Simulation summary

Within transition-state theory on r2SCAN+rVV10, MoCl5 adsorbed on a full inhibitor layer of benzotriazole (bound by benzotriazole + OH* → C6H4N3* + H2O; 2.1 per nm²), less one molecule per cell, on OH-terminated amorphous SiO2 (4.1 OH nm⁻²) (1.45 nm² slab cell, gas phase at 10 Pa) (remark: not checked against measurements; one patch of a glass that a learned potential made; the reference layer relaxed to a lower form; the slab has a lower form; with estimated vibrations) is found to have a log10 θ_eq of the intact molecule at 400 °C, neglecting reactions of -6.4.